Simulation summary

Q: What does PET-MAD-S 1.6 (machine-learned potential) give for the Al_i^0 defect in tetragonal Sr4Mg3Al (P4/mmm, No. 123) (32-atom cell, from the pure elements)?
A: The energy of formation is 0.97 eV.

Task: estimate the BEEF-vdW result for the Ru_Al^0 defect in cubic RuCu3Al8 (Pm-3m, No. 221) (24-atom cell, from the pure elements) (remark: doubtful: it includes the strain energy of another functional's geometry).
Answer: energy of formation 0.95 eV

Task: estimate the r2SCAN+SOC result for the Ag_Sn^0 defect (site 2 of 3) in tetragonal La2Ag3CuSn4 (P-4m2, No. 115) (30-atom cell, from the pure elements) (remark: doubtful: it includes the strain energy of another functional's geometry).
Answer: energy of formation 0.30 eV

Q: What does hybrid DFT (HSE06) give for the V_Ta^0 defect in orthorhombic Ta2W3C5 (Amm2, No. 38) (30-atom cell, from the pure elements) (remark: doubtful: it includes the strain energy of another functional's geometry)?
A: The energy of formation is 5.91 eV.